First-principles data

Crystal & Space group & Case & Functional & Remark & E_f [eV] \\
\hline
HfCoAl2 & P4/mmm & neutral missing Co atom, 32-atom host supercell, chemical potentials taken from the elemental phases & r²SCAN+rVV10 & doubtful: it includes the strain energy of another functional's geometry & 1.16 \\
Ba4CaF10 & I4/m & neutral missing Ba atom, 30-atom host supercell, chemical potentials taken from the elemental phases & SevenNet-l3i5 (machine-learned potential) & - & 11.83 \\
MoSi2C3 & P63mc & neutral missing C atom (next to 3 Mo and 1 Si), 48-atom host supercell, chemical potentials taken from the elemental phases & r2SCAN & - & 1.05 \\
Nb4AlB & P4/mcc & neutral missing Nb atom, 24-atom host supercell, chemical potentials taken from the elemental phases & SevenNet-0 (machine-learned potential) & - & 2.74 \\
Cd3ZnS2Se2 & Cmm2 & neutral Cd on the Zn site, 32-atom host supercell, chemical potentials taken from the elemental phases & HSE06 & doubtful: it includes the strain energy of another functional's geometry & 0.28 \\
TiV2WSi8 & P2 & neutral missing vanadium atom (10-fold site), 36-atom host supercell, chemical potentials taken from the elemental phases & PBEsol & - & 3.20 \\
Ca4RhAg3 & R-3m & neutral Ca self-interstitial, 32-atom host supercell, chemical potentials taken from the elemental phases & HSE06 & doubtful: it includes the strain energy of another functional's geometry & 2.90 \\
MgSc4Ag5 & P4/mmm & neutral missing Ag atom (site 2 of 3), 40-atom host supercell, chemical potentials taken from the elemental phases & SOGGA11 & doubtful: it includes the strain energy of another functional's geometry & 0.80 \\
Cd2Zn4SeTe5 & P3m1 & neutral Cd self-interstitial, 36-atom host supercell, chemical potentials taken from the elemental phases & PET-OMat-S (machine-learned potential) & - & 1.83 \\
PbGaBO4 & Pnma & neutral missing Ga atom, 28-atom host supercell, chemical potentials taken from the elemental phases & HSE06 & doubtful: it includes the strain energy of another functional's geometry & 10.85 \\
Ga6AlN7 & Cm & neutral missing N atom (site 1 of 7), 28-atom host supercell, chemical potentials taken from the elemental phases & MACE-MPA-0 (machine-learned potential) & - & 3.35 \\
Ti2Al2Hf2C5 & R-3m & neutral missing Ti atom, 33-atom host supercell, chemical potentials taken from the elemental phases & vdW-DF & doubtful: it includes the strain energy of another functional's geometry & 4.51 \\